Computed values

According to MS2, Hf₆MoWCo₄ (I4/mmm, No. 139) (same cell size and shape as Al₆MoWCo₄) has a density of states within about 0.4 eV of the Fermi level of 0.837 states/eV per atom.
At the PET-OMat-S (machine-learned potential) level, CoNi₂Ag (R3̄m, No. 166) shows an elastic constant C44 of 47.26 GPa, a Poisson's ratio (Hill average) of 0.327, a longitudinal speed of sound in a polycrystal of 5.079 km/s, a transverse speed of sound in a polycrystal of 2.573 km/s and an elastic Debye temperature of 369.0 K.
At the HSE06+D3 level, SrCaI₄ (P2/m, No. 10) ((100) plane strained biaxially by -1%) shows a lowest optical phonon at the zone centre (negative if imaginary) of 35.70 cm⁻¹.
At the DFT-HSE06 level, Ga4AlSb3As2 (Imm2) (remark: doubtful: it includes the strain energy of another functional's geometry) shows an energy of formation of -0.32 eV per atom.
According to DFT-r2SCAN, BaMg2P2 (Fddd) has an energy relative to the I4/mmm structure of 24.85 meV/atom.
According to DFT-PBEsol, MgCd₂Te₃ (P3m1, No. 156) has a lowest optical phonon at the zone centre (negative if imaginary) of 18.26 cm⁻¹.
According to PET-MAD-S 1.6 (machine-learned potential), InP (Cmc2₁, No. 36) has a highest zone-centre vibration of the computed cell of 322.1 cm⁻¹.
According to DFT (LDA), Lu₂O₂Te (P3̄m1, No. 164) ((101̄0) plane strained biaxially by -0.5%) has a theoretical band gap of 0.19 eV.
At the RS-DDH level, Ca₂PtSe (P4/mmm, No. 123) shows a theoretical band gap of 1.58 eV.
According to DFT-r2SCAN, CsLiSnBr4Cl2 (C2) (-3% biaxial strain in the (001) plane, other dimensions held) has an energy relative to the unstrained cell of 6.850 meV/atom and a mean in-plane stress, positive in tension of -1.099 GPa.
According to DFT-HSE06, ZrTi₂Si₂ (P4/mbm, No. 127) has a theoretical band gap of 0.00 eV.
According to CHGNet 0.3.0 (machine-learned potential), MnRh (Pm-3m) (+2.4% biaxial strain in the (110) plane, other dimensions held) has a lowest optical phonon at the zone centre (negative if imaginary) of 83.74 cm⁻¹.